r²SCAN gives La6Au2S (P2_1/c) a mean Bader basin volume (La) of 31.4 Å³, a mean Bader basin volume (Au) of 38.7 Å³ and a mean Bader basin volume (S) of 26.4 Å³. r²SCAN predicts that CaMg2Pt2 (I4/mmm) has a bulk modulus of 81 GPa. r²SCAN gives Ir-193 Moessbauer spectrometry of Zr2Ir2BiSb (Pm) a mean isomer shift against Ir metal of 0.30 mm/s. r²SCAN+U gives MnSnTeO6 (P321) a mean spins with what they induce (Mn) of 5 μB. HSE06 gives NaLiPbF6 (P-31c) a calculated band gap of 5.60 eV. r²SCAN predicts that Ba2Sr6RhPd (Fm-3m) has a nearest neighbours (Sr–Rh) of 3.00 Å, a nearest neighbours (Sr–Pd) of 3.10 Å and a nearest neighbours (Ba–Sr) of 4.32 Å. r²SCAN gives K3TlF4 (I4/mmm) a nearest neighbours (K–F) of 2.62 Å and a nearest neighbours (Tl–F) of 2.69 Å. r²SCAN predicts that CuNb2Te4 (C2/m) has a permittivity at 633 nm (ε1) of 11 and a permittivity at 633 nm (ε2) of 12. HSE06 predicts that Ba5Re3O15Br (P6_3cm) has a calculated least direct gap of 4.05 eV, a calculated band gap with spin-orbit coupling of 3.95 eV and a calculated least direct gap with spin-orbit coupling of 3.95 eV. r²SCAN gives Y12Co5Sb (Immm) a net moment of 0.00 μB per atom. r²SCAN + SOC gives SrIn2Se2S2 (Cccm) a valence spin splitting of 0.00 meV, a valence spin splitting coefficient α of 0.00 eV Å, a conduction spin splitting of 0.00 meV and a conduction spin splitting coefficient α of 0.00 eV Å. r²SCAN gives La4CuIn (C2/c) a resistivity times mean free path along worst axis of 39.9 ×10⁻¹⁶ Ω m². HSE06 predicts that Na5AuSb2 (R-3m) has a calculated band gap of 0.68 eV. r²SCAN gives BaCu2Ge2 (I4/mmm) a resistivity times mean free path along worst axis of 14.3 ×10⁻¹⁶ Ω m². r²SCAN+rVV10 gives KCdPuTe3 (Cmcm) an effective density of valence states at 300 K of 6.8e+18 per cm³, a distance to the next valence band of its spin of 0.20 eV and a distance to the valence top of the other spin of 0.65 eV. r²SCAN+U gives tavorite LiCo(SO4)F a net moment of 0.00 μB per atom.